{"formula": "greenockite (CdS)", "case": "with +0.75% equibiaxial strain applied parallel to (0001)", "xc": "r²SCANh", "computed width of the largest electronic gap close to E_F [eV]": 2.184, "computed HOMO-LUMO energy gap ΔE_HL [eV]": 2.184, "measured": "unstrained CdS (P63mc): band gap = 2.5 eV (298 K)"}
{"formula": "tetragonal Na2Re2AsP", "sg": "P4mm", "case": "with +3% equibiaxial strain applied parallel to (001)", "xc": "PBE", "mean density of states in a window of roughly ±0.4 eV centred on E_F [states/eV per atom]": 0.577}
{"formula": "CsRb5Au2Ge8", "sg": "Pmm2", "xc": "LDA", "cell volume per atom [Å³/atom]": 30.9}
{"formula": "tetragonal CuZr2Sb3", "sg": "P-4m2", "case": "neutral Sb vacancy (8-fold site), vs. pure elements, 24 atoms/cell", "xc": "PBE", "remark": "doubtful: it includes the strain energy of another functional's geometry", "energy of formation [eV]": 2.87}
{"formula": "monoclinic SnGe7Se5S3", "sg": "Pm", "xc": "HSE06@PBE", "computed energy gap [eV]": 1.25}
{"formula": "orthorhombic WMoO4", "sg": "Cmmm", "xc": "revTPSS", "remark": "doubtful: it includes the strain energy of another functional's geometry", "E_f [eV/atom]": -1.80}
{"formula": "trigonal SnPtSSe3", "sg": "P3m1", "case": "neutral S vacancy, periodic cell with 24 atoms", "xc": "PBE+D3(BJ)", "mean density of states in a window of roughly ±0.4 eV centred on E_F [states/eV per atom]": 0.205}
{"formula": "bcc In(110) slab", "case": "d_slab = 10.5 Å", "xc": "PBEsol", "average nearest-neighbor distance ⟨d_NN⟩ [Å]": 3.155, "vertical distance between the film's topmost and bottommost nuclei [Å]": 7.675, "minimum nearest-neighbour distance [Å]": 3.128}
{"formula": "SiGe", "sg": "P-6m2", "case": "(0001) surface, 6.5 Å film, hydrogen-capped", "xc": "PBE", "conduction band minimum below the vacuum level [eV]": 3.50}
{"formula": "CoCuSn2", "sg": "P-3m1", "xc": "r2SCAN", "mean density of states in a window of roughly ±0.4 eV centred on E_F [states/eV per atom]": 0.608}
{"formula": "monoclinic SbNbCl8", "sg": "P2", "xc": "HSE06@PBE", "computed energy gap [eV]": 2.58}
{"formula": "4H-ZnS(11-20) slab", "sg": "P63mc", "case": "d_slab = 7.6 Å", "xc": "r2SCAN", "computed energy gap [eV]": 3.23, "measured": "bulk ZnS (4H, P63mc): band gap = 3.85 eV"}